* Zr₂PtSi₂Ge(1 0 0) (Pmn2₁), film thickness 8.1 Å: HSEsol work function 4.20 eV
* Ti₂CoGa₃(101̄0) (P6₃/mmc), film thickness 13.0 Å: LDA magnetization M 0.13 μB per atom
* ZrTe₂(0 1 0) (C2/m), film thickness 11.6 Å: HSE (remark: doubtful: it includes the strain energy of another functional's geometry) specific surface energy 0.79 J/m^2
* TaNb₃Ir₅ (Imm2): LDA (remark: doubtful: the cells may differ in a second way, such as a distortion that only some of them made, so their differences needn't come from the stated change) electronic density of states near the Fermi level (within about 0.4 eV) 0.652 states/eV per atom
* MgZr₃N (Cmcm), neutral Zr on the Mg site, 30 atoms per supercell: OFR2 electronic density of states near the Fermi level (within about 0.4 eV) 0.675 states/eV per atom
* BaIrAs2 (Cmcm), (001) surface, 9.0 Å film: r²SCAN specific surface energy 0.67 J/m^2
* Cu3Au-type TiPt₃, Fe-on-Pt substitution, sublattice concentration 1/24: HSE electronic density of states near the Fermi level (within about 0.4 eV) 0.301 states/eV per atom, spin polarisation in the vicinity of the Fermi level -53.64 %, maximum site-projected spin moment 3.059 μB
* K3Na3AsP2H3 (R3): HSE E_f -0.36 eV atom⁻¹